DFT results

Formula & Case & Method & Remark & ⁶⁹Ga quadrupolar coupling constant C$_Q$ [MHz] \\
\hline
wurtzite gallium(III) nitride & defect pair of a P-for-N substitution and a P-for-N substitution (PN–PN), charge +1, spin 1/2, about Cs symmetry, nucleus: Ga with 2 N at 1.87 Å and 2 P at 2.23 Å, 2.23 Å from the atom with the most spin & DD-PBE0 on HSE06 geometries & this charge is never the stable one; the sign means little, as η is near 1 & 36.3 \\